First-principles data

Formula & Case & Method & Remark & ΔE$_{uptake}$ of the ligand [eV] \\
\hline
CuO (111) surface, no adsorbates & reaction Cu(acnac)* + Hacnac(g) → Cu(acnac)2* + H* (on O) (acnac = 4-iminopent-2-en-2-olate) at a top Cu atom (originally bonded to 3 O), 1.39 nm² cell & RPBE//r2SCAN+rVV10 & not checked against measurements; a state may be metastable; another spin state is close in energy; includes a change of distant moments; its electronic state is in doubt; r2SCAN+rVV10 distorts this crystal's cell & 0.23 \\
bare bixbyite In2O3(111) & reaction InCl3* + CO(g) → InCl3(CO)* at a top In atom (originally bonded to 5 O), 1.78 nm² cell & HSE06-D3(BJ)//r2SCAN+rVV10 & not checked against measurements; a state may be metastable; the last uptake includes an O atom's return to its site & 0.02 \\